Simulation summary

Na$_{2}$H$_{4}$InO$_{4}$I in No. 129 was studied in GGA-PBEsol, where its ΔH$_{f}$ equals -1.3 eV atom⁻¹. AuSnBi in P-43m was studied in r2SCAN+rVV10 (remark: doubtful), where its DOS within ~0.4 eV of E$_{F}$ equals 0.482 states/eV per atom. Within HISS, VMgF$_{6}$ in No. 12 (ε$_{biax}$ = -2% in the (100) plane) is found to have a calculated bandgap energy of 3.6 eV. In$_{4}$AgCuAu$_{2}$Te$_{8}$ in No. 38 (ε$_{biax}$ = +1% in the (001) plane) was studied in N12, where its calculated bandgap energy equals 0.0 eV. In2Ge2Te7 in C2/m was studied in LDA, where its DOS within ~0.4 eV of E$_{F}$ equals 0.253 states/eV per atom. AuInF5 in P4/n was studied in r2SCAN+D3(BJ)-ATM+SOC (remark: doubtful: differences from other cells or methods may come from unequal k-meshes, smearings or other settings), where its DOS within ~0.4 eV of E$_{F}$ equals 0.219 states/eV per atom. ordered Sn$_{0.6}$Si$_{0.1}$Ge$_{0.3}$ in No. 44 (P = 2 GPa) was studied in r²SCAN, where its longest Si–neighbour distance in the first coordination sphere equals 2.600 angstrom and its volumetric strain equals -3.486 %. Al$_{4}$BP$_{5}$ in No. 160 was studied in r2SCAN+SOC, where its electron band mass equals 0.21 m_e. Ta$_{2}$FeBa$_{3}$O$_{9}$ in No. 164 (ε$_{biax}$ = -1.5% in the (0001) plane) was studied in GGA-PBEsol, where its DOS within ~0.4 eV of E$_{F}$ equals 0.190 states/eV per atom, its spin polarization near the Fermi level equals -99.94 %, its highest spin magnetic moment among all atomic sites equals 3.545 μB, its total energy per atom referenced to zero strain equals 5.906 meV/atom and its average in-plane stress (tensile positive) equals -4.822 GPa. Within GGA-PBEsol, IrMoSi in No. 62 is found to have an average volume per atom of 14 Å^3/atom. Within HSE06+BSE, SbOBr in No. 129 is found to have an optical reflectivity at a wavelength of 589 nm of 23.24 % and an optical constant n at 589 nm of 2.862. CdAgCr$_{4}$Se$_{8}$ in No. 216 was studied in GGA-PBEsol, where its average volume per atom equals 21 Å^3/atom.